First-principles data

- Hf4Zr3N8 (C2/m): r²SCAN G 172 GPa, Young modulus 418 GPa
- Sr2Sn (Pnma): r²SCAN+rVV10 G 17 GPa, Young modulus 41 GPa